Simulation summary

- Fe4ZnGa (C2/m), (010) surface, 4.0 Å film: PBEsol+SOC (remark: doubtful: it includes the strain energy of another functional's geometry) surface energy 2.27 J/m²